[HISS] monoclinic HfO2, Sn_Hf–V_O pair, O site surrounded by 3 Hf atoms averaging 2.08 Å away, m_tot(q = 0) = 0 μB, m_tot(q = -1) = 1 μB (remark: such barriers missed their lab check, and real ones can be far lower): classical electron trapping barrier from configuration-coordinate potential energy curves, defect charge 0 before capture = 0.00 eV, nonradiative electron capture barrier in the Marcus approximation, charge state 0 before capture = 0.00 eV